Computed values

At the r2SCAN level, a trigonal ZrNb2MoN4(11-20) slab [P3m1, #156] (6.0 Å film) shows a surface energy of 2.23 J/m2. At the r2SCAN level, an orthorhombic Mg2ZnO3(010) slab [Ama2, #40] (4.0 Å film) shows a surface energy of 0.98 J/m2. According to r2SCAN, the (101) surface of Pd5AgZn4 [P4/mmm] (11.4 Å film) has a surface energy of 1.64 J/m2. According to r2SCAN+D3(BJ)-ATM+SOC, an orthorhombic ZrPd2Si2(010) slab [Cmc2_1, #36] (5.6 Å film) (remark: doubtful: it includes the strain energy of another functional's geometry) has a surface energy of 2.14 J/m2. At the PBEsol level, the (100) surface of Zr2AlSi2 [Immm] (3.9 Å film) shows a surface energy of 1.91 J/m2. According to PBEsol, the (001) surface of Zr6Ru5Pd [Immm] (13.8 Å film) has a surface energy of 2.16 J/m2. According to optB88-vdW, a hexagonal BaPdIn(10-10) slab [P-62m, #189] (20.1 Å film) (remark: doubtful: it includes the strain energy of another functional's geometry) has a surface energy of 0.88 J/m2. According to PET-OMat-S (machine-learned potential), an orthorhombic Mg3PdAu(001) slab [Cmcm, #63] (9.4 Å film) has a surface energy of 0.84 J/m2. At the SevenNet-0 (machine-learned potential) level, a monoclinic NiCu4Al2(010) slab [Cm, #8] (5.4 Å film) shows a surface energy of 1.54 J/m2. According to PBEsol, the (010) surface of MnFeB2 [Amm2] (7.2 Å film) has a surface energy of 3.71 J/m2. At the HSE06 level, a rhombohedral Li2TlAsI6(10-10) slab [R-3, #148] (8.3 Å film) shows a surface energy of 0.06 J/m2. According to HSE06, the (11-20) surface of CaMg2AsSb [P3m1] (11.2 Å film) has a surface energy of 0.73 J/m2.